tetragonal Be-Pt compound Be12Pt (space group I4/mmm, #139), +2.25% uniaxial strain parallel to [001] by DFT (LDA) (remark: doubtful; without LO-TO splitting) -> highest-frequency Γ mode without LO–TO splitting 922 1/cm
monoclinic HfGeN2 (space group C2/m, #12) by PET-OMat-S (machine-learned potential) (remark: without LO-TO splitting) -> highest-frequency Γ mode without LO–TO splitting 635 1/cm
tetragonal Pt-Ni-Al compound PtNi3Al4 (space group P4/mmm, #123), -4.5% uniaxial strain parallel to [110] by DFT (PBE) -> DOS within ~0.2 eV of E_F 0.428 states/eV per atom
hexagonal Nb-Al compound NbAl (space group P-6m2, #187) by PET-OMat-S (machine-learned potential) (remark: without LO-TO splitting) -> highest-frequency Γ mode without LO–TO splitting 365 1/cm
hexagonal molybdenum niobium sulfide MoNbS4 (space group P-6m2, #187), (0001) plane strained biaxially by -1.2% by GFN1-xTB (tight binding) -> DOS within ~0.2 eV of E_F 0.718 states/eV per atom, E_strained − E_unstrained 2.359 meV per atom, mean in-plane stress σ_∥ (positive = tensile) -2.077 GPa
orthorhombic titanium vanadium oxide TiVO4 (space group Cmmm, #65), -2% uniaxial strain parallel to [010] by RPBE -> DOS within ~0.2 eV of E_F 0.560 states/eV per atom, spin polarization near the Fermi level 99.96 %, largest atomic spin magnetic moment 0.958 μ_B
rhombohedral Zr-Fe-Cu compound Zr2FeCu3 (space group R-3m, #166) by optB88-vdW (remark: doubtful) -> average volume per atom 14.6 A^3/atom
rhombohedral Co-Rh compound Co3Rh (space group R-3m, #166) by MACE-MPA-0 (machine-learned potential) -> isotropic shear modulus μ (Hill approximation) 110.0 GPa, Young's modulus (Voigt–Reuss–Hill average) 280.9 GPa, elastic stiffness c11 393.1 GPa, elastic stiffness c12 141.6 GPa, elastic stiffness c13 107.8 GPa, elastic stiffness c33 387.8 GPa